Computed values

crystal  space group  functional  result
Li2EuSiO4  P3_121, trigonal  r2SCAN  one-dimensional r.m.s. amplitude of vibration of lithium atoms at 0 K 0.078 angstrom; one-dimensional r.m.s. amplitude of vibration of europium atoms at 0 K 0.034 angstrom; one-dimensional r.m.s. amplitude of vibration of silicon atoms at 0 K 0.041 angstrom; one-dimensional r.m.s. amplitude of vibration of oxygen atoms at 0 K 0.056 angstrom
B6O  Cmcm  r2SCAN  rms displacement of B along the a axis at 298 K 0.053 angstrom; r.m.s. amplitude of vibration of boron parallel to the b axis at 298 K 0.056 angstrom; r.m.s. amplitude of thermal vibration of B along the c-axis at T = 298 K 0.054 angstrom; rms displacement of O along the a axis at 298 K 0.047 angstrom; r.m.s. amplitude of vibration of oxygen parallel to the b axis at 298 K 0.066 angstrom; r.m.s. amplitude of thermal vibration of O along the c-axis at T = 298 K 0.050 angstrom